Computed values

Task: estimate the DFT (PBEsol) result for the (010) Ta$_5$Sn surface in Cmmm, #65 (film 13.7 angstroms in thickness).
Answer: computed energy band gap 0.0 eV

Q: What does r2SCAN meta-GGA give for the (110) surface of Mg2LaPd in Cmcm (11.9 Å film)?
A: The computed energy band gap is 0.0 eV.

Q: What does mBJ give for AlBiTaNbO$_8$ in P2, #3?
A: The computed energy band gap is 3.0 eV.

Q: What does HSE12s give for Zr$_2$VSe$_6$ in R-3, #148?
A: The computed energy band gap is 0.0 eV.

Task: estimate the rSCAN result for Cu$_3$CaYS$_4$ in P-43m, #215.
Answer: computed energy band gap 1.6 eV

Q: What does HSE06 hybrid DFT give for ScTaO4 in P21?
A: The computed energy band gap is 4.7 eV.

Q: What does DFT (PBEsol) give for the (110) RuIr$_8$ surface in I4/mmm, #139 (film 11.5 angstroms in thickness)?
A: The computed energy band gap is 0.0 eV.

Q: What does HSE06 hybrid DFT give for the (100) surface of BaSr2Zn4 in Immm (6.6 Å film)?
A: The computed energy band gap is 0.0 eV.

Q: What does HSE06 hybrid DFT give for the (001) Sc$_2$ZrN$_3$ surface in Immm, #71 (film 9.5 angstroms in thickness)?
A: The computed energy band gap is 0.0 eV.

Q: What does HSE06 hybrid DFT give for NiAgCuAl$_4$ in Pm, #6?
A: The computed energy band gap is 0.0 eV.

Q: What does DFT (PBEsol) give for LaIn$_3$Bi$_2$ in C2/c, #15?
A: The computed energy band gap is 0.0 eV.

Task: estimate the DFT (PBEsol) result for Mn$_2$Co$_4$AlSn in C2/m, #12.
Answer: computed energy band gap 0.0 eV